DFT results

* α-cristobalite SiO2(101) with a single-silanol density of 4.9 nm⁻², band of the Si-O stretch of OH bonded to Si (the higher in wavenumber of 2 such; one mode per cell) at the reacting site after the step O-H* + HfCp(NMe2)3 → O-Hf(C5H5)(NMe2)2* + HNMe2, computational cell 1.6 nm² in area: PBEsol (remark: such values missed their lab check in r2SCAN+rVV10; the product may have lower forms) harmonic vibrational wavenumber ν̃ 981 cm-1